First-principles data

- 6-atom niobium cluster on the (111) surface of aluminum, lowest flat-lying form: r2SCAN+rVV10 minimum Nb-Nb interatomic distance in the cluster 2.29 Å, d_min(Al_surf) 2.62 Å, net Hirshfeld spin moment of the cluster 0.7 μB, cluster–support adhesion energy, E_adh (gas-phase cluster fixed in the adsorbed geometry as reference, positive for binding) 14.29 eV
- a 3-atom Nb cluster on TiN(111), with a full layer of NH in the places of the next N, lowest flat-lying form: r2SCAN+rVV10 (remark: an idealized termination) minimum Nb-Nb interatomic distance in the cluster 2.79 Å, d_min(N_surf) 2.06 Å, Bader net charge on the supported cluster (positive = electron-deficient) 2.81 e, net Hirshfeld spin moment of the cluster 0.0 μB, cluster–support adhesion energy, E_adh (gas-phase cluster fixed in the adsorbed geometry as reference, positive for binding) 9.18 eV
- a 5-atom Nb cluster on bare CoSi2(111), ending in a Si-Co-Si trilayer, lowest heaped or upright form: r2SCAN+rVV10 minimum Nb-Nb interatomic distance in the cluster 2.53 Å, d_min(Si_surf) 2.46 Å, Bader net charge on the supported cluster (positive = electron-deficient) 3.23 e, net Hirshfeld spin moment of the cluster 1.3 μB, cluster–support adhesion energy, E_adh (gas-phase cluster fixed in the adsorbed geometry as reference, positive for binding) 20.33 eV
- adsorbed niobium cluster of 6 atoms on clean TaC(100), lowest heaped or upright form: r2SCAN+rVV10 minimum Nb-Nb interatomic distance in the cluster 2.47 Å, d_min(C_surf) 2.05 Å, Bader net charge on the supported cluster (positive = electron-deficient) 1.79 e, net Hirshfeld spin moment of the cluster 0.7 μB, cluster–support adhesion energy, E_adh (gas-phase cluster fixed in the adsorbed geometry as reference, positive for binding) 19.61 eV